{"compound": "isolated Ge adatom on Mo(110)", "method": "r2SCAN+rVV10", "nearest-neighbor Mo distance at the lowest-energy site [angstrom]": 2.50, "perpendicular height over the clean surface's highest atom, in the most favorable site [angstrom]": 1.88, "net Bader charge at the lowest-energy adsorption site [e]": -0.43, "adatom local spin magnetic moment, magnitude, by Hirshfeld analysis at the energetically most favorable site [Bohr magnetons]": 0.00}